Simulation summary

At the r²SCAN+rVV10 level, 6L WSe2 with layer sequence AbA–BcB–CaC–BcB–CaC–AbA (bottom to top) (stacking listed bottom to top, anions in uppercase) (remark: not checked against measurements) shows a change in average atomic-site electrostatic potential from layer 4 to layer 5 (numbered from the bottom up) of -48.4 mV, an interlayer electron transfer from layer 4 up to layer 5 of 1.48 ×10¹² cm⁻², a change in average atomic-site electrostatic potential from layer 5 to layer 6 (numbered from the bottom up) of -54.9 mV and an interlayer electron transfer from layer 5 up to layer 6 of 1.50 ×10¹² cm⁻².
At the r²SCAN+rVV10 level, a MoS2 stack of 6 layers with layer stacking AbA BcB CaC AbA BcB AbA, sites lettered from the bottom (stacking listed bottom to top, anions in uppercase) (remark: not checked against measurements) shows a change in average atomic-site electrostatic potential from layer 4 to layer 5 (numbered from the bottom up) of -55.3 mV, an interlayer electron transfer from layer 4 up to layer 5 of 1.78 ×10¹² cm⁻², a change in average atomic-site electrostatic potential from layer 5 to layer 6 (numbered from the bottom up) of 45.4 mV and an interlayer electron transfer from layer 5 up to layer 6 of -1.68 ×10¹² cm⁻².